First-principles data

Compound	Symmetry	System	Functional	Conduction band minimum below the vacuum level [eV]
ordered InP0.5As0.5 (110) surface	No. 122	8.5 Å thick	GGA-PBEsol	4.02
MgGaInO4 (11-20) surface	No. 160	5.0 Å thick	GGA-PBEsol	4.19